DFT results

CaCoCrWSe6 (P1)
functional: r²SCAN
volume: 22.0 Å³ per atom

(H$_3$O)Fe$_2$O(AsF$_6$)$_4$F (Pmn2$_1$)
functional: r²SCAN+U+rVV10
density: 3.40 g/cm³
energy above competing phases: 28 meV/atom

VCuSi2 (C2)
functional: r²SCAN
calculated band gap: 0.00 eV

CoMnF6 (P2/c)
functional: r²SCAN+U
spin polarisation of a current along its best direction: 0.00 %
largest altermagnetic splitting: 0.00 eV
mean altermagnetic splitting: 0.000 eV
lead of the best altermagnetic order over the best other: -7.0 meV per magnetic atom

MnCoNiSi (F$\bar{4}$3m)
functional: r²SCAN
calculated band gap: 0.00 eV

WMo (Fd$\bar{3}$m)
functional: r²SCAN
bulk modulus: 298 GPa

Fr2Te (P63/mmc)
functional: r²SCAN+rVV10
magnetic moment: 0.00 μB per atom

Y$_3$Co$_6$Al$_2$ (Im$\bar{3}$m)
functional: r²SCAN
magnetic moment: 0.60 μB per atom